DFT results

HgCo2Gd2 [Cmmm] by r2SCAN -> mass density 10.03 g/cc, energy relative to competing phases 14 meV atom⁻¹, cohesive energy per atom 3.85 eV/atom, electronic DOS g(E_F) 0.69 per eV per atom
GaInZnO4 [C2/m] by r2SCAN -> mass density 6.39 g/cc, energy relative to competing phases 13 meV atom⁻¹, cohesive energy per atom 4.47 eV/atom; vs expt.: GaInZnO4 (amorphous): density 5.9 g/cm³ (film, X-ray reflectivity)